Simulation summary

compound & space group & system & theory & remark & ²⁷Al isotropic hyperfine coupling constant [MHz] & ²⁷Al dipolar hyperfine coupling b (A∥ = a_iso + 2b) [MHz] \\
\hline
wurtzite AlN & P63mc & Ir on Al's site, charge 0, spin 1, about C3v symmetry, nucleus: Al with 4 N at 1.88 to 1.91 Å, 2.96 Å from the atom with the most spin, mean of 3 alike & DD-PBE0 on HSE06 geometries & the isotropic part lacks core polarization & -2.34 & 0.61 \\
α-Al2O3 & R-3c & Ge on Al's site next to Si on Al's site, charge -1, spin 1/2, about C3 symmetry, nucleus: Al with 6 O at 1.84 to 2.01 Å, 4.47 Å from the atom with the most spin, mean of 3 alike & r²SCAN on HSE06 geometries & this charge is never the stable one; the isotropic part lacks core polarization & 5.90 & 0.59 \\